{"formula": "TiNbSe2Te2", "sg": "P3m1", "xc": "rev-vdW-DF2", "V/N [Å3/atom]": 24.7}
{"formula": "NbAlC2", "sg": "P-6m2", "xc": "GGA-PBE", "calculated E_gap [eV]": 0.00}
{"formula": "Al3CuNiRh", "sg": "Cmcm", "xc": "SevenNet-0 (machine-learned potential)", "remark": "doubtful: it relaxed to a cell whose proportions differ from the given one's by over 8%", "V/N [Å3/atom]": 13.4}
{"formula": "halite (NaCl)", "xc": "revPBE", "ν_VRH": 0.239, "polycrystalline P-wave velocity [km/s]": 4.316, "polycrystalline shear wave velocity [km/s]": 2.527, "Debye temperature (elastic) [K]": 286.5, "expt.": "Poisson's ratio = 0.252 (rock salt, 295 K, Hill average of measured single-crystal constants, ultrasonic pulse), longitudinal speed of sound = 4.55 km/s (halite, isotropic polycrystalline average), transverse speed of sound = 2.63 km/s (halite, isotropic polycrystal average), Debye temperature = 321 K (from elastic constants)"}